Simulation summary

Fe1 In3 Li4 O8 in C2/m was studied in PBE+U, where its highest spin magnetic moment among all atomic sites equals 4.290 Bohr magnetons.

La2FeScO6 in R-3 was studied in WC, where its highest spin magnetic moment among all atomic sites equals 3.900 Bohr magnetons.

Hf1 Ni2 O6 Ti1 in R3 (biaxially strained by +1.6% in the (0001) plane, cell otherwise fixed) was studied in LDA+U, where its highest spin magnetic moment among all atomic sites equals 1.707 Bohr magnetons.

Within DFT (PBEsol), Bi2 Fe1 O6 Sc1 in R3 (-0.5% biaxial strain parallel to (0001)) is found to have a highest spin magnetic moment among all atomic sites of 3.938 Bohr magnetons, an energy difference ΔE with respect to the unstrained lattice of 0.705 meV atom⁻¹ and an average of the two in-plane principal stresses (tension taken as positive) of -1.492 GPa.

Within DFT (r2SCAN), Ba4CoNbO8 in Cmmm is found to have a highest spin magnetic moment among all atomic sites of 3.020 Bohr magnetons.

Within DFT (r2SCAN), Co1 Mn1 O6 Pt2 in Cmmm is found to have a highest spin magnetic moment among all atomic sites of 4.490 Bohr magnetons.

A 2D slab of Se3 Te1 V2 (in-plane strain: -1.2%, biaxial) was studied in DFT (PBEsol), where its highest spin magnetic moment among all atomic sites equals 0.890 Bohr magnetons, its energy difference ΔE with respect to the unstrained lattice equals 3.287 meV atom⁻¹ and its average in-plane stress (tensile positive) equals -1.317 N/m.

A 2D slab of As1 Mn2 P1 S6 was studied in DFT (r2SCAN), where its highest spin magnetic moment among all atomic sites equals 4.021 Bohr magnetons.